{"compound": "amorphous Ga-Zn-O with Ga:Zn = 1:2", "system": "Zn atom (bonded to 4 O; 3.84 Å from the defect) at an O vacancy holding two H (charge 0; as two H on metals; the missing O was bonded to 1 Ga and 3 Zn; nearest metals Ga at 1.7 Å, Zn at 2.2 Å, Zn at 2.4 Å, Zn at 2.5 Å and Zn at 3.3 Å)", "method": "HSE06 on r2SCAN geometries", "remark": "such values missed their lab check; a learned potential made the glass; includes a lasting rearrangement of the glass", "nuclear quadrupole coupling constant C_Q of ⁶⁷Zn [MHz]": 22.7}
{"compound": "amorphous In-Zn oxide (In:Zn = 1:5)", "system": "Zn atom (bonded to 6 O; to 5 O without the defect; 2.76 Å from the defect) at interstitial H (charge -1; as a hydroxyl; nearest metals Zn at 2.4 Å, Zn at 2.5 Å, Zn at 2.7 Å, Zn at 2.8 Å and Zn at 2.8 Å)", "method": "HSE06 on r2SCAN geometries", "remark": "such values missed their lab check; a learned potential made the glass; it may ionize in a larger cell; metals trap two of the electrons, and in HSE06 such forms are almost never as stable as charge +1", "nuclear quadrupole coupling constant C_Q of ⁶⁷Zn [MHz]": -6.9}